Simulation summary

Formula  Symmetry  Case  Method  Remark  Result
SiO2 on the polar faces of 4H-SiC  -  Si atom (bonded to 3 O at 1.60 to 1.65 Å and 1 Cl at 2.01 Å; bonded to the added Cl; 4.6 Å into the amorphous SiO2 from the interface at the Si face (0001) of 4H-SiC) at a Si dangling bond (backed by three O) with added Cl (charge 0; 5.0 Å into the amorphous SiO2 from the interface at the Si face (0001) of 4H-SiC) in a stack  HSE06 ΔSCF  atoms' shifts narrowly missed their lab check; one small model of the interface; the frozen core made Si's shifts 12% too large in test molecules  core-level Si 2p binding-energy shift (relative to the same atom without the defect) 0.72 eV
SiO2 layer on the (1-100) surface of GaN  -  Si atom (bonded to 3 O at 1.61 to 1.63 Å and 1 Si at 2.41 Å; 1.2 Å from the defect's centre; 4.6 Å into the amorphous SiO2 from the interface) at an O vacancy (charge 0; 4.3 Å into the amorphous SiO2 from the interface) in a stack  r²SCAN ΔSCF on HSE06 geometries  atoms' shifts narrowly missed their lab check; one small model of the interface; the frozen core made Si's shifts 12% too large in test molecules  core-level Si 2p binding-energy shift (relative to the same atom without the defect) -0.78 eV
SiO2-covered Si(110)  -  Si atom (bonded to 1 H at 1.48 Å, 1 O at 1.76 Å and 2 Si at 2.33 to 2.34 Å; bonded to the added H; 0.9 Å into the Si from the interface) at interstitial H (charge +1; 0.1 Å into the amorphous SiO2 from the interface) in a stack  HSE06 ΔSCF  atoms' shifts narrowly missed their lab check; one small model of the interface; atoms move off their sites; the frozen core made Si's shifts 12% too large in test molecules  core-level Si 2p binding-energy shift (relative to the mean line inside the Si without the defect) 1.80 eV
bilayer of a-Al2O3 on top of a-SiO2  -  Si atom (bonded to 4 O at 1.60 to 1.62 Å; 3.4 Å from the defect's centre; 4.1 Å into the amorphous SiO2 from the interface) at interstitial H (charge +1; 3.3 Å into the amorphous SiO2 from the interface) in a stack  PBEsol ΔSCF on HSE06 geometries  atoms' shifts narrowly missed their lab check; one small model of the interface; the frozen core made Si's shifts 12% too large in test molecules  core-level Si 2p binding-energy shift (relative to the same atom without the defect) 0.86 eV; initial-state part of the Si 2p shift (relative to the same atom without the defect) 0.86 eV; final-state (screening) part of the Si 2p shift (relative to the same atom without the defect) 0.00 eV
commensurately grown Si0.75Ge0.25 on the (001) surface of silicon  -  Si atom (bonded to 3 Si at 2.35 to 2.50 Å; 2.0 Å from the defect's centre; 7.6 Å into the Si0.75Ge0.25 from the other interface) at a Si vacancy (charge -1; spin moment 1 μB; 7.6 Å into the Si0.75Ge0.25 from the interface) in a stack  r²SCAN ΔSCF on HSE06 geometries  atoms' shifts narrowly missed their lab check; one small model of the interface; the mean of any spin-split line; includes a move of the unpaired electrons, which photoemission may not show; the frozen core made Si's shifts 12% too large in test molecules  core-level Si 2p binding-energy shift (relative to the same atom without the defect) -0.34 eV
SiO2 on Si0.5Ge0.5(001) strained to Si  -  Si atom (bonded to 3 O at 1.63 to 1.65 Å and 1 Si at 2.47 Å; 1.4 Å from the defect's centre; 5.9 Å into the amorphous SiO2 from the other interface) at an O vacancy (charge 0; 5.6 Å into the amorphous SiO2 from the interface) in a stack  PBEsol ΔSCF on HSE06 geometries  atoms' shifts narrowly missed their lab check; one small model of the interface; the alloy is an ordered stand-in; a final state kept from drawing electrons into an empty level; the frozen core made Si's shifts 12% too large in test molecules; includes this model's interface dipole  core-level Si 2p binding-energy shift (relative to the mean line inside the Si0.5Ge0.5 without the defect) 3.34 eV; initial-state part of the Si 2p shift (relative to the mean line inside the Si0.5Ge0.5 without the defect) 1.41 eV; final-state (screening) part of the Si 2p shift (relative to the mean line inside the Si0.5Ge0.5 without the defect) 1.93 eV
4H-carborundum  P63mc  Ge on the Si site adjacent to F on the C site, 4H polytype, charge -1, on the C site with 4 Si at 1.88 to 1.90 Å and the Si site with 4 C at 1.88 to 1.89 Å, atom: Si with 3 C at 1.85 Å and 3 Si at 2.50 to 2.52 Å, 2.5 Å from the defect  PBEsol ΔSCF on r²SCAN geometries  such values missed their lab check; the frozen core may make Si's shifts 10 to 20% too large  core-level Si 2p binding-energy shift (relative to the same site in the perfect crystal) -1.34 eV; core-level Si 2p binding-energy shift (relative to the mean over Si's sites in the perfect crystal) -1.32 eV
pseudomorphic Si0.5Ge0.5 on Si(001)  -  Si atom (bonded to 1 H at 1.71 Å and 4 Si at 2.33 to 2.53 Å; bonded to the added H; 6.3 Å into the Si from the interface) at interstitial H (charge -1; 7.3 Å into the Si from the interface) in a stack  HSE06 ΔSCF  atoms' shifts narrowly missed their lab check; one small model of the interface; the frozen core made Si's shifts 12% too large in test molecules  core-level Si 2p binding-energy shift (relative to the same atom without the defect) -0.43 eV